Within r²SCAN, the (110) surface of FeBe in P4/mmm is found to have a WF of 4.53 eV.

The (001) surface of CoCu4Ge in P21/m (no spin) was studied in r²SCAN, where its WF equals 4.68 eV.

Within r²SCAN, an Ag₃Au₈(113) slab in C2/m, No. 12 is found to have a WF of 4.96 eV.

A (013) slab of Cr₂B (dichromium boride) in Fddd, No. 70 was studied in r²SCAN, where its WF equals 4.66 eV. In the lab, Cr2B (Fddd) shows a work function of 2.46 eV (extrapolated to 0 K from linear high-temperature dependence).

a Fe₃CoCu₂(001) slab in Pmma, No. 51 was studied in r²SCAN, where its WF equals 4.58 eV.

a Hf₁₆AgC₁₂S₈(0001) slab in P3̄m1, No. 164 was studied in r²SCAN, where its WF equals 5.11 eV.

Within r²SCAN, a FeCu₂Al₂(110) slab in I4/mmm, No. 139 (nonmagnetic calculation) is found to have a WF of 4.79 eV.

Within r²SCAN, a Co₂Rh(311) slab in Cmcm, No. 63 is found to have a WF of 4.73 eV.

a LaRu₃B₂(202̄1) slab in P6/mmm, No. 191 was studied in r²SCAN, where its WF equals 3.39 eV.

a Ta₂N₃(0001) slab in P6₃/mmc, No. 194 was studied in r²SCAN, where its WF equals 6.37 eV.

Within r²SCAN, a ScPtGe(101) slab in Pnma, No. 62 is found to have a WF of 3.68 eV.

Within r²SCAN, a Lu₂OsAl₃(112̄2) slab in P6₃/mmc, No. 194 is found to have a WF of 3.73 eV.

a rock-salt manganese mononitride(210) slab in Fm3̄m, No. 225 was studied in r²SCAN, where its WF equals 3.91 eV.

a La₆(NH₂)₂As₅(001) slab in C2/m, No. 12 was studied in rev-vdW-DF2, where its WF equals 2.18 eV.

an AgCu₂Se₂(100) slab in P4̄2₁m, No. 113 was studied in r²SCAN, where its WF equals 5.18 eV.

Within r²SCAN, a Sr₂LaTe₃(001) slab in I4/mmm, No. 139 is found to have a WF of 2.41 eV.

The (010) surface of Hf2Re in Cmcm was studied in r²SCAN, where its WF equals 2.85 eV.

an YbNiSn(100) slab in Pnma, No. 62 (nonmagnetic calculation) was studied in r²SCAN, where its WF equals 2.69 eV.

Within r²SCAN, a Na₃Ta₈N₁₂(133̄) slab in C2/m, No. 12 is found to have a WF of 2.70 eV.

Within r²SCAN, a CuTiRuO₆(010) slab in Cmmm, No. 65 is found to have a WF of 7.07 eV.

Within r2SCAN+rVV10, a HfSe(110) slab in I4₁md, No. 109 is found to have a WF of 3.23 eV.

The (111) surface of CaHf2ZrN4 in P2/m was studied in r²SCAN, where its WF equals 1.78 eV.

Within r²SCAN, an YAlGeTe(0001) slab in P3̄m1, No. 164 is found to have a WF of 5.66 eV.

Within r²SCAN, a FePd₃Tl(010) slab in Cmmm, No. 65 is found to have a WF of 4.20 eV.